compound & space group & system & functional & remark & E_surf [J/m²] \\
\hline
(11-20) BaIrNiCu surface & R3m & 4.2 Å slab & PBEsol+SOC & - & 1.43 \\
(010) V3W3Mo surface & P-1 & 12.6 Å slab & DFT (LDA) & doubtful: it includes the strain energy of another functional's geometry & 3.83 \\
(11-20) LiMgH3 surface & R-3 & 5.0 Å slab & PET-OMat-S+D3(BJ) (machine-learned potential) & - & 0.76 \\
(110) TaOsSb surface & F-43m & 8.7 Å slab & DFT (LDA) & doubtful: it includes the strain energy of another functional's geometry & 2.36 \\
(11-20) Ti2Mo3 surface & R-3m & 11.0 Å slab & DFT-r2SCAN & - & 2.51 \\
(101) Sr2SbBr surface & I41/amd & 17.5 Å slab & PET-MAD-S 1.6 (machine-learned potential) & - & 0.38 \\
GaAlP2 & R-3m & (0001) surface, 12.9 Å film & SG4 & - & 1.56 \\
(010) CaTi2N3 surface & Immm & 8.3 Å slab & DFT-r2SCAN & - & 1.30 \\